Relaxed structures from a DFT study of an α-In2Se3-type monolayer of GaInS2Se (S-Ga-Se-In-S from the bottom)

They can include metastable forms, forms that only their symmetry keeps from distorting, and reference structures, such as a clean host or a free molecule. Many lattices were held, and may come from another functional.

A free-standing sheet (1 Ga, 1 In, 2 S and 1 Se atoms), relaxed in r2SCAN+rVV10:
5
Lattice="3.2843 -1.8962 0 3.2843 1.8962 0 0 0 21" pbc="T T F"
S 5.255 0 7.601
Ga 0.876 0 8.638
Se 3.065 0 10.397
In 5.255 0 12.315
S 0.876 0 13.549

A free-standing sheet (1 Ga, 1 In, 2 S and 1 Se atoms), relaxed in r2SCAN+rVV10:
5
Lattice="3.2843 -1.8962 0 3.2843 1.8962 0 0 0 21" pbc="T T F"
S 4.815 0.756 7.315
Ga 3.72 -1.142 8.388
Se 2.626 0.757 9.99
In 2.631 0.762 12.499
S 4.82 0.762 13.697

A free-standing sheet (1 Ga, 1 In, 2 S and 1 Se atoms), relaxed in r2SCAN+rVV10:
5
Lattice="3.2843 -1.8962 0 3.2843 1.8962 0 0 0 21" pbc="T T F"
S 6.567 0 7.391
Ga 2.188 0 8.348
Se 2.19 0 10.662
In 4.38 0 12.428
S 0.001 0 13.672

A free-standing sheet (1 Ga, 1 In, 2 S and 1 Se atoms), relaxed in r2SCAN+rVV10 with the lattice free:
5
Lattice="3.2152 -1.8563 0 3.2152 1.8563 0 0 0 21" pbc="T T F"
S 5.144 0 7.556
Ga 0.857 0 8.623
Se 3.001 0 10.391
In 5.144 0 12.326
S 0.857 0 13.603

A free-standing sheet (1 Ga, 1 In, 2 S and 1 Se atoms), relaxed in r2SCAN+rVV10 with the lattice free:
5
Lattice="3.2843 -1.8961 0 3.2843 1.8961 0 0 0 21" pbc="T T F"
S 0.003 0 7.391
Ga 2.193 0 8.347
Se 2.189 0 10.661
In 4.376 0 12.428
S 6.566 0 13.672

A free-standing sheet (1 Ga, 1 In, 2 S and 1 Se atoms), relaxed in r2SCAN+rVV10 with the lattice free:
5
Lattice="3.286 -1.8972 0 3.286 1.8972 0 0 0 21" pbc="T T F"
S 2.629 0 7.364
Ga 4.82 0 8.316
Se 4.82 0 10.63
In 2.629 0 12.396
S 0.438 0 13.638

A free-standing sheet (1 Ga, 1 In, 2 S and 1 Se atoms), relaxed in r2SCAN+rVV10 with the lattice free:
5
Lattice="3.2504 -1.8766 0 3.2504 1.8766 0 0 0 21" pbc="T T F"
S 4.767 0.751 7.45
Ga 3.684 -1.126 8.534
Se 2.6 0.751 10.146
In 2.6 0.751 12.652
S 4.767 0.751 13.874

A free-standing sheet (1 Ga, 1 In, 2 S and 1 Se atoms), relaxed in r2SCAN+rVV10 while held at one point of the path of reversal:
5
Lattice="3.2843 -1.8962 0 3.2843 1.8962 0 0 0 21" pbc="T T F"
S 5.255 0 7.601
Ga 0.876 0 8.624
Se 3.065 0 10.421
In 5.255 0 12.304
S 0.876 0 13.549

A free-standing sheet (1 Ga, 1 In, 2 S and 1 Se atoms), relaxed in r2SCAN+rVV10 while held at one point of the path of reversal:
5
Lattice="3.2843 -1.8962 0 3.2843 1.8962 0 0 0 21" pbc="T T F"
S 5.433 0.143 7.447
Ga 1.043 0.167 8.456
Se 2.562 -0.001 10.351
In 5.355 -0.14 12.327
S 0.933 -0.169 13.566

A free-standing sheet (1 Ga, 1 In, 2 S and 1 Se atoms), relaxed in r2SCAN+rVV10 while held at one point of the path of reversal:
5
Lattice="3.2843 -1.8962 0 3.2843 1.8962 0 0 0 21" pbc="T T F"
S 1.416 0.694 7.324
Ga 3.608 0.694 8.28
Se 3.469 0.776 10.59
In 2.322 -1.082 12.361
S 4.512 -1.083 13.604

A free-standing sheet (1 Ga, 1 In, 2 S and 1 Se atoms), relaxed in r2SCAN:
5
Lattice="3.2991 -1.9048 0 3.2991 1.9048 0 0 0 21" pbc="T T F"
S 5.279 0 7.602
Ga 0.88 0 8.634
Se 3.079 0 10.398
In 5.279 0 12.32
S 0.88 0 13.546

A free-standing sheet (1 Ga, 1 In, 2 S and 1 Se atoms), relaxed in r2SCAN:
5
Lattice="3.2991 -1.9048 0 3.2991 1.9048 0 0 0 21" pbc="T T F"
S 4.839 0.759 7.319
Ga 3.738 -1.148 8.387
Se 2.639 0.76 9.991
In 2.64 0.767 12.504
S 4.839 0.767 13.693

A free-standing sheet (1 Ga, 1 In, 2 S and 1 Se atoms), relaxed in r2SCAN:
5
Lattice="3.2991 -1.9048 0 3.2991 1.9048 0 0 0 21" pbc="T T F"
S 0 0 7.395
Ga 2.2 0 8.346
Se 2.199 0 10.663
In 4.399 0 12.43
S 0 0 13.666

A free-standing sheet (1 Ga, 1 In, 2 S and 1 Se atoms), relaxed in r2SCAN:
5
Lattice="3.2991 -1.9048 0 3.2991 1.9048 0 0 0 21" pbc="T T F"
S 2.639 0 7.367
Ga 4.839 0 8.315
Se 4.839 0 10.633
In 2.639 0 12.4
S 0.44 0 13.635

A free-standing sheet (1 Ga, 1 In, 2 S and 1 Se atoms), relaxed in r2SCAN with the lattice free:
5
Lattice="3.2279 -1.8636 0 3.2279 1.8636 0 0 0 21" pbc="T T F"
S 5.165 0 7.557
Ga 0.861 0 8.619
Se 3.013 0 10.392
In 5.165 0 12.331
S 0.861 0 13.6

A free-standing sheet (1 Ga, 1 In, 2 S and 1 Se atoms), relaxed in r2SCAN with the lattice free:
5
Lattice="3.2992 -1.9047 0 3.2992 1.9047 0 0 0 21" pbc="T T F"
S 0.001 0 7.394
Ga 2.2 0 8.346
Se 2.199 0 10.663
In 4.398 0 12.43
S 6.598 0 13.666

A free-standing sheet (1 Ga, 1 In, 2 S and 1 Se atoms), relaxed in r2SCAN with the lattice free:
5
Lattice="3.3007 -1.9057 0 3.3007 1.9057 0 0 0 21" pbc="T T F"
S 2.641 0 7.368
Ga 4.841 0 8.315
Se 4.841 0 10.633
In 2.641 0 12.399
S 0.44 0 13.634

A free-standing sheet (1 Ga, 1 In, 2 S and 1 Se atoms), relaxed in r2SCAN with the lattice free:
5
Lattice="3.2661 -1.8857 0 3.2661 1.8857 0 0 0 21" pbc="T T F"
S 4.79 0.754 7.453
Ga 3.702 -1.131 8.532
Se 2.613 0.754 10.145
In 2.613 0.754 12.655
S 4.79 0.754 13.867

A free-standing sheet (1 Ga, 1 In, 2 S and 1 Se atoms), relaxed in r2SCAN while held at one point of the path of reversal:
5
Lattice="3.2991 -1.9048 0 3.2991 1.9048 0 0 0 21" pbc="T T F"
S 5.279 0 7.602
Ga 0.88 0 8.619
Se 3.079 0 10.424
In 5.279 0 12.309
S 0.88 0 13.546

A free-standing sheet (1 Ga, 1 In, 2 S and 1 Se atoms), relaxed in r2SCAN while held at one point of the path of reversal:
5
Lattice="3.2991 -1.9048 0 3.2991 1.9048 0 0 0 21" pbc="T T F"
S 5.497 0.19 7.431
Ga 1.085 0.216 8.428
Se 2.531 0.013 10.358
In 5.363 -0.189 12.351
S 0.921 -0.23 13.583

A free-standing sheet (1 Ga, 1 In, 2 S and 1 Se atoms), relaxed in r2SCAN while held at one point of the path of reversal:
5
Lattice="3.2991 -1.9048 0 3.2991 1.9048 0 0 0 21" pbc="T T F"
S 1.424 0.701 7.328
Ga 3.626 0.7 8.28
Se 3.486 0.778 10.593
In 2.33 -1.089 12.364
S 4.53 -1.09 13.6

A free-standing sheet (1 Ga, 1 In, 2 S and 1 Se atoms), relaxed in PBEsol:
5
Lattice="3.2777 -1.8924 0 3.2777 1.8924 0 0 0 21" pbc="T T F"
S 5.244 0 7.61
Ga 0.874 0 8.653
Se 3.059 0 10.394
In 5.244 0 12.302
S 0.874 0 13.542

A free-standing sheet (1 Ga, 1 In, 2 S and 1 Se atoms), relaxed in PBEsol:
5
Lattice="3.2777 -1.8924 0 3.2777 1.8924 0 0 0 21" pbc="T T F"
S 4.806 0.753 7.317
Ga 3.712 -1.141 8.397
Se 2.621 0.754 9.975
In 2.625 0.763 12.49
S 4.81 0.763 13.696

A free-standing sheet (1 Ga, 1 In, 2 S and 1 Se atoms), relaxed in PBEsol:
5
Lattice="3.2777 -1.8924 0 3.2777 1.8924 0 0 0 21" pbc="T T F"
S 0 0 7.382
Ga 2.185 0 8.351
Se 2.185 0 10.674
In 4.37 0 12.422
S 0 0 13.671

A free-standing sheet (1 Ga, 1 In, 2 S and 1 Se atoms), relaxed in PBEsol:
5
Lattice="3.2777 -1.8924 0 3.2777 1.8924 0 0 0 21" pbc="T T F"
S 2.622 0 7.359
Ga 4.807 0 8.323
Se 4.807 0 10.647
In 2.622 0 12.395
S 0.437 0 13.643

A free-standing sheet (1 Ga, 1 In, 2 S and 1 Se atoms), relaxed in PBEsol with the lattice free:
5
Lattice="3.2064 -1.8512 0 3.2064 1.8512 0 0 0 21" pbc="T T F"
S 5.13 0 7.56
Ga 0.855 0 8.636
Se 2.993 0 10.389
In 5.13 0 12.316
S 0.855 0 13.6

A free-standing sheet (1 Ga, 1 In, 2 S and 1 Se atoms), relaxed in PBEsol with the lattice free:
5
Lattice="3.2776 -1.8923 0 3.2776 1.8923 0 0 0 21" pbc="T T F"
S 0 0 7.382
Ga 2.185 0 8.351
Se 2.185 0 10.674
In 4.371 0 12.422
S 0.001 0 13.671

A free-standing sheet (1 Ga, 1 In, 2 S and 1 Se atoms), relaxed in PBEsol with the lattice free:
5
Lattice="3.2803 -1.8939 0 3.2803 1.8939 0 0 0 21" pbc="T T F"
S 2.624 0 7.361
Ga 4.811 0 8.324
Se 4.811 0 10.648
In 2.624 0 12.394
S 0.437 0 13.641

A free-standing sheet (1 Ga, 1 In, 2 S and 1 Se atoms), relaxed in PBEsol with the lattice free:
5
Lattice="3.2427 -1.8722 0 3.2427 1.8722 0 0 0 21" pbc="T T F"
S 4.756 0.749 7.448
Ga 3.675 -1.123 8.541
Se 2.594 0.749 10.13
In 2.594 0.749 12.642
S 4.756 0.749 13.872

A free-standing sheet (1 Ga, 1 In, 2 S and 1 Se atoms), relaxed in PBEsol while held at one point of the path of reversal:
5
Lattice="3.2777 -1.8924 0 3.2777 1.8924 0 0 0 21" pbc="T T F"
S 5.244 0 7.609
Ga 0.874 0 8.635
Se 3.059 0 10.428
In 5.244 0 12.289
S 0.874 0 13.54

A free-standing sheet (1 Ga, 1 In, 2 S and 1 Se atoms), relaxed in PBEsol while held at one point of the path of reversal:
5
Lattice="3.2777 -1.8924 0 3.2777 1.8924 0 0 0 21" pbc="T T F"
S 5.38 0.087 7.476
Ga 0.994 0.105 8.497
Se 2.62 -0.009 10.339
In 5.357 -0.084 12.294
S 0.946 -0.099 13.538

A free-standing sheet (1 Ga, 1 In, 2 S and 1 Se atoms), relaxed in PBEsol while held at one point of the path of reversal:
5
Lattice="3.2777 -1.8924 0 3.2777 1.8924 0 0 0 21" pbc="T T F"
S 1.412 0.69 7.316
Ga 3.599 0.689 8.284
Se 3.46 0.779 10.603
In 2.32 -1.078 12.355
S 4.505 -1.08 13.604

A free-standing sheet (1 Ga, 1 In, 2 S and 1 Se atoms), relaxed in LDA:
5
Lattice="3.2482 -1.8753 0 3.2482 1.8753 0 0 0 21" pbc="T T F"
S 5.197 0 7.631
Ga 0.866 0 8.667
Se 3.032 0 10.394
In 5.197 0 12.286
S 0.866 0 13.523

A free-standing sheet (1 Ga, 1 In, 2 S and 1 Se atoms), relaxed in LDA:
5
Lattice="3.2482 -1.8753 0 3.2482 1.8753 0 0 0 21" pbc="T T F"
S 4.763 0.749 7.336
Ga 3.68 -1.128 8.411
Se 2.597 0.749 9.977
In 2.6 0.753 12.474
S 4.765 0.753 13.676

A free-standing sheet (1 Ga, 1 In, 2 S and 1 Se atoms), relaxed in LDA:
5
Lattice="3.2482 -1.8753 0 3.2482 1.8753 0 0 0 21" pbc="T T F"
S -0.001 0 7.404
Ga 2.164 0 8.364
Se 2.166 0 10.672
In 4.332 0 12.407
S 0 0 13.653

A free-standing sheet (1 Ga, 1 In, 2 S and 1 Se atoms), relaxed in LDA:
5
Lattice="3.2482 -1.8753 0 3.2482 1.8753 0 0 0 21" pbc="T T F"
S 2.599 0 7.379
Ga 4.764 0 8.335
Se 4.764 0 10.642
In 2.599 0 12.378
S 0.433 0 13.623

A free-standing sheet (1 Ga, 1 In, 2 S and 1 Se atoms), relaxed in LDA with the lattice free:
5
Lattice="3.1805 -1.8362 0 3.1805 1.8362 0 0 0 21" pbc="T T F"
S 5.089 0 7.583
Ga 0.848 0 8.65
Se 2.968 0 10.389
In 5.089 0 12.299
S 0.848 0 13.579

A free-standing sheet (1 Ga, 1 In, 2 S and 1 Se atoms), relaxed in LDA with the lattice free:
5
Lattice="3.2483 -1.8754 0 3.2483 1.8754 0 0 0 21" pbc="T T F"
S -0.001 0 7.404
Ga 2.165 0 8.364
Se 2.166 0 10.672
In 4.332 0 12.407
S 0 0 13.653

A free-standing sheet (1 Ga, 1 In, 2 S and 1 Se atoms), relaxed in LDA with the lattice free:
5
Lattice="3.251 -1.877 0 3.251 1.877 0 0 0 21" pbc="T T F"
S 2.601 0 7.381
Ga 4.768 0 8.336
Se 4.768 0 10.643
In 2.601 0 12.377
S 0.433 0 13.62

A free-standing sheet (1 Ga, 1 In, 2 S and 1 Se atoms), relaxed in LDA with the lattice free:
5
Lattice="3.2127 -1.8549 0 3.2127 1.8549 0 0 0 21" pbc="T T F"
S 4.712 0.742 7.469
Ga 3.641 -1.113 8.556
Se 2.57 0.742 10.133
In 2.57 0.742 12.629
S 4.712 0.742 13.855

A free-standing sheet (1 Ga, 1 In, 2 S and 1 Se atoms), relaxed in LDA while held at one point of the path of reversal:
5
Lattice="3.2482 -1.8753 0 3.2482 1.8753 0 0 0 21" pbc="T T F"
S 5.197 0 7.63
Ga 0.866 0 8.651
Se 3.032 0 10.424
In 5.197 0 12.273
S 0.866 0 13.522

A free-standing sheet (1 Ga, 1 In, 2 S and 1 Se atoms), relaxed in LDA while held at one point of the path of reversal:
5
Lattice="3.2482 -1.8753 0 3.2482 1.8753 0 0 0 21" pbc="T T F"
S 5.322 0.077 7.502
Ga 0.977 0.094 8.517
Se 2.612 -0.011 10.336
In 5.309 -0.074 12.272
S 0.939 -0.087 13.512

A free-standing sheet (1 Ga, 1 In, 2 S and 1 Se atoms), relaxed in LDA while held at one point of the path of reversal:
5
Lattice="3.2482 -1.8753 0 3.2482 1.8753 0 0 0 21" pbc="T T F"
S 1.4 0.685 7.336
Ga 3.567 0.684 8.296
Se 3.428 0.773 10.599
In 2.298 -1.07 12.338
S 4.464 -1.071 13.584

A free-standing sheet (1 Ga, 1 In, 2 S and 1 Se atoms), loosely relaxed in r2SCAN+rVV10:
5
Lattice="3.2843 -1.8962 0 3.2843 1.8962 0 0 0 21" pbc="T T F"
S 2.654 -0.004 7.367
Ga 4.844 -0.004 8.319
Se 4.843 0.005 10.632
In 2.651 0.006 12.4
S 0.461 0.006 13.643

A free-standing sheet (4 Ga, 4 In, 8 S and 4 Se atoms), loosely relaxed in r2SCAN+rVV10:
20
Lattice="6.5685 -3.7923 0 6.5685 3.7923 0 0 0 21" pbc="T T F"
S 3.322 -1.313 7.064
S 6.447 -3.289 7.314
S 9.86 -1.314 7.331
S 6.449 0.665 7.313
Ga 2.038 0.534 7.845
Ga 8.609 0.632 7.845
Ga 5.616 -1.311 7.964
Ga 10.278 -1.314 9.611
Se 2.641 0.432 10.208
Se 9.21 0.733 10.207
Se 5.828 -1.312 10.617
Se 5.815 2.48 10.713
In 7.273 -3.113 12.122
In 7.273 0.489 12.121
In 4.134 -1.311 12.685
In 4.36 2.481 12.985
S 8.35 2.48 13.344
S 8.527 -1.312 13.435
S 5.374 -3.087 13.93
S 5.374 0.465 13.931
